Calculated properties

BEEF-vdW gives a sheet of NiSe [P-3m1] (1 layer) an energy of cleavage of 0.24 J/m2.

DFT (PBEsol) predicts that the (001) surface of ZrCrB [P4/nmm] (20.1 Å film) has a work function of 3.63 eV.

DFT (r2SCAN) predicts that a H_{i}^0 center in Pa3P4 [I-43d] (Pa-rich environment, 28 atoms per supercell) has an E_f of 0.50 eV.

DFT (LDA) gives ScInSe2(11-20) [R-3m] (9.6 Å thick layer) an ionization potential of 4.34 eV.

revTPSS gives HfSiC2(010) [Pmc2_1] (6.2 Å thick layer) an ionization potential of 3.96 eV.

r²SCAN+D4 gives MgGa2 [I4/mmm] a density of electronic states g(E) within roughly 0.4 eV on either side of the Fermi level of 0.362 states/eV per atom.

hybrid DFT (HSE06) gives Co11Pb5 [Pm-3m] a computed energy band gap of 0.00 eV.

DFT (PBEsol) gives ZrNi2Si2(100) [I4/mmm] (11.2 Å thick layer) a computed energy band gap of 0.00 eV.